When an ordered monolayer of the phosphonic acid C11H26NO3P (R-PO(OH)2 → RPO3H* + ½ H2, R = 11-aminoundecyl) on bare Au(111) substrate (4.58 molecules per nm², 1 per cell) is calculated with r2SCAN+rVV10 on rev-vdW-DF2 geometries (remark: not checked against measurements; without the herringbone reconstruction), the reaction energy per molecule (from the uncoated surface and the gas, negative if favourable) is -1.59 eV and the work function of the uncoated surface is 5.25 eV.
When an ordered monolayer of the phosphonic acid C11H25O4P (R-PO(OH)2 → RPO3H* + ½ H2, R = 11-hydroxyundecyl) on bare Ta(110) substrate (4.35 molecules per nm², 1 per cell) is calculated with BEEF-vdW on rev-vdW-DF2 geometries (remark: not checked against measurements), the reaction energy per molecule (from the uncoated surface and the gas, negative if favourable) is -3.53 eV and the work function of the uncoated surface is 5.01 eV.
We ran rev-vdW-DF2 on an ordered monolayer of the carboxylic acid C9H18O2 (R-COOH → RCOO* + ½ H2, R = octyl) on bare Nb(110) (5.21 molecules per nm², 2 per cell) (remark: not checked against measurements; a carboxylate has bent over, and binds through its carbon too) and found that its reaction energy per molecule (from the uncoated surface and the gas, negative if favourable) is -3.58 eV and its reaction energy per area (from the uncoated surface and the gas, negative if favourable) is -18.7 eV/nm².
We ran r2SCAN+rVV10 on rev-vdW-DF2 geometries on an ordered monolayer of the sulfonic acid C12H26O3S (R-SO3H → RSO3* + ½ H2, R = dodecyl) on clean NiAl(110) surface (3.46 molecules per nm², 2 per cell) (remark: not checked against measurements) and found that its reaction energy per molecule (from the uncoated surface and the gas, negative if favourable) is -2.76 eV and its work function of the uncoated surface is 4.87 eV.
We ran rev-vdW-DF2 on an ordered monolayer of the thiol C12H26S (R-SH → RS* + ½ H2, R = dodecyl) on bare Re(0001) substrate (3.81 molecules per nm², 1 per cell) (remark: not checked against measurements) and found that its reaction energy per molecule (from the uncoated surface and the gas, negative if favourable) is -3.10 eV, its reaction energy per area (from the uncoated surface and the gas, negative if favourable) is -11.8 eV/nm² and its work function of the uncoated surface is 5.28 eV.
We ran rev-vdW-DF2 on an ordered monolayer of the thiol C2H6S (R-SH → RS* + ½ H2, R = ethyl) on bare Rh(111) substrate (5.36 molecules per nm², 1 per cell) (remark: not checked against measurements) and found that its reaction energy per molecule (from the uncoated surface and the gas, negative if favourable) is -1.94 eV, its reaction energy per area (from the uncoated surface and the gas, negative if favourable) is -10.4 eV/nm² and its work function of the uncoated surface is 5.46 eV.
We ran rev-vdW-DF2 on an ordered monolayer of the carboxylic acid C11H5F17O2 (R-COOH → RCOO* + H*, R = 1H,1H,2H,2H-perfluorodecyl, H* on a surface anion) on pristine (0001) surface of hexagonal La2O3 (3.74 molecules per nm², 2 per cell) (remark: not checked against measurements; includes a rearrangement of the surface) and found that its reaction energy per molecule (from the uncoated surface and the gas, negative if favourable) is -2.62 eV and its reaction energy per area (from the uncoated surface and the gas, negative if favourable) is -9.8 eV/nm².
When an ordered monolayer of the phosphonic acid C8H19O3P (R-PO(OH)2 → RPO3* + H2, R = octyl) on bare Ni(111) (3.21 molecules per nm², 1 per cell) is calculated with BEEF-vdW on rev-vdW-DF2 geometries (remark: not checked against measurements), the reaction energy per molecule (from the uncoated surface and the gas, negative if favourable) is -0.82 eV and the work function of the uncoated surface is 5.27 eV.